Calculated properties

Task: estimate the PBEsol result for a neutral La vacancy in tetragonal MgLa2YO (P4/mmm, tetragonal) (30-atom simulation cell, with respect to the elemental phases).
Answer: ΔEf 1.98 eV

Task: estimate the HSE06 result for a Pb dopant on a Bi site in tetragonal Pd6ZnBi (P4/mmm, tetragonal) (1-in-4 replacement).
Answer: ΔE_sub 0.14 eV

Q: What does PET-MAD-S 1.6 (machine-learned potential) give for monoclinic Ta4Mo2C5 (C2, monoclinic)?
A: The B0 is 203 GPa.

Task: estimate the r2SCAN result for a Na dopant on a Sr site in trigonal Sr3Al3Ge2SbO14 (P321, trigonal) (1-in-6 replacement).
Answer: ΔE_sub 5.83 eV

Q: What does MS-PBEl give for an atomically thin sheet of monoclinic MnRhCl6 (C2, monoclinic) (2 layers thick)?
A: The highest spin moment of any atom is 3.792 μ_B.

Q: What does r2SCAN give for Zr4Zn2In5 (P2/m)?
A: The density of states within about 0.4 eV of the Fermi energy is 0.396 states/eV per atom.

Task: estimate the HSE06 result for monoclinic ordered Ga0.875Al0.125P (Cm, monoclinic).
Answer: calculated largest eigenvalue gap in the neighborhood of the Fermi level 1.409 eV and calculated energy gap between occupied and unoccupied states 1.409 eV

Task: estimate the SCAN result for the (110) surface of In2SnSe (I-42d) (9.0 Å film).
Answer: electron affinity 3.94 eV